Calculated properties

rev-vdW-DF2//r2SCAN+rVV10 run on clean (110) facet of W, ethanol adsorbed, 1.13 nm² supercell (remark: this method missed its lab check on desorption) finished: E_ads of the molecule (negative = bound) = -0.96 eV
B2GP-PLYP-D3(BJ)//ωB97X-D3(BJ) run on gaseous BCl2(OH2), name: aquadichloroboron (remark: not checked against measurements) finished: vertical ionization potential = 7.33 eV, adiabatic IP = 5.62 eV, VEA = 0.13 eV, adiabatic electron affinity (AEA) with the anion as a loose complex of fragments = 1.54 eV, vertical detachment energy (VDE) of the anion as a loosely bound fragment complex = 2.57 eV